DFT results

symmetric (221)[1-10] tilt GB (Σ = 9) in CsCl-type NiAl decorated with C interstitials, 1.35 solute atoms per nm² by PBEsol + Landauer transport (remark: the same calculation in r2SCAN missed its lab check on pure metals' clean boundaries; a lower structure may exist; may not be converged) → added area-specific resistance vs. the undoped boundary 0.010 fΩ m², specific resistance 1.07 fΩ m², average probability of electron reflection 53.3 %, G/A (Landauer) 0.4966 ×10¹⁵ S/m²
Ni segregated to the Σ7 (21-30)[0001] symmetric tilt GB in hexagonal close-packed Ru, substituting for Ru, 3.28 solute atoms per nm² by r²SCAN + Landauer transport (remark: this method missed its lab check on pure metals' clean boundaries; the solute changed the boundary's structure; may not be converged) → added area-specific resistance vs. the undoped boundary -0.012 fΩ m², specific resistance 0.563 fΩ m², average probability of electron reflection 45.2 %, G/A (Landauer) 0.8025 ×10¹⁵ S/m²
Ru in fcc Cu (at the Σ5 (001) twist GB), substituting for Cu, 1.56 solute atoms per nm² by PBEsol + Landauer transport (remark: the same calculation in r2SCAN missed its lab check on pure metals' clean boundaries; what a magnetic solute adds depends strongly on the functional; the functionals differ on the solute's moment; may not be converged; its magnetic state is unsure) → added area-specific resistance vs. the undoped boundary 0.184 fΩ m², specific resistance 0.344 fΩ m², average probability of electron reflection 27.7 %, G/A (Landauer) 0.8033 ×10¹⁵ S/m²
Σ3 (112) symmetric tilt grain boundary about the [1-10] axis in CsCl-type RuAl, with Mg substituting for Ru, 4.59 solute atoms per nm² by r²SCAN + Landauer transport (remark: this method missed its lab check on pure metals' clean boundaries; the solute changed the boundary's structure; may not be converged) → added area-specific resistance vs. the undoped boundary 1.17 fΩ m², specific resistance 1.82 fΩ m², average probability of electron reflection 71.3 %, G/A (Landauer) 0.3919 ×10¹⁵ S/m²
O at the Σ11 (332)[1-10] symmetric tilt grain boundary in bcc Mo, interstitial, 1.07 solute atoms per nm² by LAK + Landauer transport (remark: the same calculation in r2SCAN missed its lab check on pure metals' clean boundaries; may not be converged) → added area-specific resistance vs. the undoped boundary 0.024 fΩ m², specific resistance 0.981 fΩ m², average probability of electron reflection 53.2 %, G/A (Landauer) 0.5419 ×10¹⁵ S/m²
Ni replacing Si at a (110) twin boundary in NiSi (MnP-type), 1.47 solute atoms per nm² by LAK + Landauer transport (remark: the same calculation in r2SCAN missed its lab check on pure metals' clean boundaries; may not be converged) → added area-specific resistance vs. the undoped boundary 0.15 fΩ m², specific resistance 1.34 fΩ m², average probability of electron reflection 44.5 %, G/A (Landauer) 0.3327 ×10¹⁵ S/m²
Sn at the Σ5 (210)[001] symmetric tilt grain boundary in fcc Ir, substituting for Ir, 3.03 solute atoms per nm² by PBEsol + Landauer transport (remark: the same calculation in r2SCAN missed its lab check on pure metals' clean boundaries; may not be converged) → added area-specific resistance vs. the undoped boundary 0.169 fΩ m², specific resistance 0.617 fΩ m², average probability of electron reflection 56.0 %, G/A (Landauer) 0.9079 ×10¹⁵ S/m²
Si substituting for Sc at the Σ3 (112)[1-10] symmetric tilt grain boundary in L12 Al3Sc, 0.61 solute atoms per nm² by r²SCAN + Landauer transport (remark: this method missed its lab check on pure metals' clean boundaries; may not be converged) → added area-specific resistance vs. the undoped boundary 0.030 fΩ m², specific resistance 1.81 fΩ m², average probability of electron reflection 50.4 %, G/A (Landauer) 0.2786 ×10¹⁵ S/m²
Si at the Σ3 (112) symmetric tilt boundary with a [1-10] tilt axis in fcc aluminum, substituting for Al, 2.56 solute atoms per nm² by r²SCAN + Landauer transport (remark: this method missed its lab check on pure metals' clean boundaries; the solute changed the boundary's structure; may not be converged) → added area-specific resistance vs. the undoped boundary -0.016 fΩ m², specific resistance 0.323 fΩ m², average probability of electron reflection 31.4 %, G/A (Landauer) 0.9711 ×10¹⁵ S/m²
Cu solute at the Σ9 (221)[1-10] STGB in fcc Rh, substituting for Rh, 4.62 solute atoms per nm² by PBEsol + Landauer transport (remark: the same calculation in r2SCAN missed its lab check on pure metals' clean boundaries; may not be converged) → added area-specific resistance vs. the undoped boundary 0.156 fΩ m², specific resistance 0.563 fΩ m², average probability of electron reflection 55.8 %, G/A (Landauer) 0.9912 ×10¹⁵ S/m²
Si replacing Ti at the (113) twin boundary of C54-type TiSi2, 1.4 solute atoms per nm², with a the shortest axis and c the longest by LAK + Landauer transport (remark: the same calculation in r2SCAN missed its lab check on pure metals' clean boundaries; may not be converged) → added area-specific resistance vs. the undoped boundary 0.34 fΩ m², specific resistance 2.00 fΩ m², average probability of electron reflection 54.7 %, G/A (Landauer) 0.2737 ×10¹⁵ S/m²
Si substituting for Co at the asymmetric 61.9° grain boundary (1 -5 5)/(-7 -1 1) (Σ17) in fluorite CoSi2, lowest arrangement found, 1.98 antisite atoms per nm² by PBEsol + Landauer transport (remark: the same calculation in r2SCAN missed its lab check on pure metals' clean boundaries; includes any change in the boundary's own structure; a lower structure may exist; may not be converged) → added area-specific resistance vs. the undoped boundary -1.274 fΩ m²
S substituting for Mo at the (112)[1-10] symmetric tilt grain boundary in C11b MoSi2, 4.89 solute atoms per nm² by LAK + Landauer transport (remark: the same calculation in r2SCAN missed its lab check on pure metals' clean boundaries; the functionals differ widely on the added resistance; may not be converged; sensitive to the cell, as the crystal has few channels) → added area-specific resistance vs. the undoped boundary 28.4 fΩ m², specific resistance 44.8 fΩ m², average probability of electron reflection 83.9 %, G/A (Landauer) 0.01873 ×10¹⁵ S/m²